Computed values

baddeleyite-type HfO2, Ba at the Hf position next to N at the O position (Ba_Hf–N_O), charge +2, spin 1/2, on the O site with 3 Hf at a mean 2.08 Å, about C1 symmetry, nucleus: O with 1 N at 1.34 Å, 2 Hf at 2.11 to 2.53 Å and 1 Ba at 2.46 Å, 1.34 Å from the atom with the most spin by HSE06 hybrid DFT → net p spin on the atom (in its PAW sphere) 0.104 electrons
quartz (O2Si) [P3_221], As at the Si position next to S at the O position (As_Si–S_O), charge 0, spin 1/2, about C1 symmetry, nucleus: O with 1 Si at 1.62 Å and 1 As at 1.75 Å, 3.03 Å from the atom with the most spin by HSE06 hybrid DFT → net p spin on the atom (in its PAW sphere) 0.005 electrons
bixbyite In2O3 [Ia-3], Ir on In's site, charge +1, spin 1/2, on the In site with 6 O at a mean 2.18 Å, about Ci symmetry, nucleus: O with 4 In at 2.11 to 2.24 Å, 4.07 Å from the atom with the most spin, mean of 2 alike by HSE06 hybrid DFT → net p spin on the atom (in its PAW sphere) 0.009 electrons
beta-N4Si3, Re at the Si position (Re_Si), charge 0, spin 1/2, about Cs symmetry, nucleus: N with 2 Si at 1.70 to 1.72 Å and 1 Re at 1.89 Å, 1.89 Å from the atom with the most spin by HSE06 hybrid DFT → net p spin on the atom (in its PAW sphere) -0.010 electrons
corundum (Al2O3), Be at the Al position (Be_Al), charge +2, spin 3/2, about C3 symmetry, nucleus: O with 3 Al at 1.89 to 2.00 Å, with the most spin, mean of 3 alike by HSE06 hybrid DFT → net p spin on the atom (in its PAW sphere) 0.643 electrons
monoclinic O2Zr, Al at the Zr position next to F at the O position (Al_Zr–F_O), charge +1, spin 1/2, on the O site with 3 Zr at a mean 2.09 Å, about C1 symmetry, nucleus: O with 3 Zr at 2.13 to 2.24 Å and 1 O at 2.38 Å, with the most spin by HSE06 hybrid DFT (remark: a lower, rearranged state exists) → net p spin on the atom (in its PAW sphere) 0.596 electrons
AlN, Zr at the Al position next to H at an interstitial site (Zr_Al–H_i), charge +1, spin 1/2, about Cs symmetry, nucleus: N with 4 Al at 1.89 to 1.90 Å, 2.29 Å from the atom with the most spin by HSE06 hybrid DFT (remark: this charge is never the stable one) → net p spin on the atom (in its PAW sphere) 0.046 electrons
cubic Y2O3 [Ia-3], Ni on Y's site, charge 0, spin 1/2, on the Y site with 6 O at a mean 2.28 Å, about Ci symmetry, nucleus: O with 3 Y at 2.20 to 2.25 Å and 1 Ni at 2.33 Å, 2.33 Å from the atom with the most spin, mean of 2 alike by HSE06 hybrid DFT → net p spin on the atom (in its PAW sphere) 0.054 electrons
GaN, As at the N position next to Ca at the Ga position (As_N–Ca_Ga), charge +2, spin 1/2, about C1 symmetry, nucleus: N with 1 As at 1.88 Å, 2 Ga at 1.95 to 1.96 Å and 1 Ca at 2.22 Å, 1.88 Å from the atom with the most spin by HSE06 hybrid DFT → net p spin on the atom (in its PAW sphere) 0.067 electrons
antiferrodistortive O3SrTi, Mn at the Ti position (Mn_Ti), charge -1, spin 2, about C1 symmetry, nucleus: O with 1 Ti at 1.93 Å, 1 Mn at 1.94 Å and 4 Sr at 2.71 to 2.79 Å, 1.94 Å from the atom with the most spin by HSE06 hybrid DFT (remark: some of the distortion may be the host's own) → net p spin on the atom (in its PAW sphere) -0.002 electrons
zircon-type O4SiZr, Al at the Si position next to an O vacancy defect (Al_Si–Vac_O), charge +2, spin 1/2, about C1 symmetry, nucleus: O with 2 Zr at 2.18 to 2.24 Å and 1 O at 2.45 Å, with the most spin by HSE06 hybrid DFT → net p spin on the atom (in its PAW sphere) 0.725 electrons
hexagonal BN, B vacancy defect (Vac_B), at the measured lattice, charge 0, spin 1/2, about C2v symmetry, nucleus: N with 3 B at 1.45 to 1.46 Å, 4.42 Å from the atom with the most spin, mean of 2 alike by HSE06 hybrid DFT (remark: may be spin-contaminated) → net p spin on the atom (in its PAW sphere) -0.031 electrons